We ran HSEsol on InGaO$_3$ [R3c, #161] (remark: doubtful: it includes the strain energy of another functional's geometry) and found that its energy of mixing from In2O3 and Ga2O3 in the R-3c structure is 23.75 meV/atom.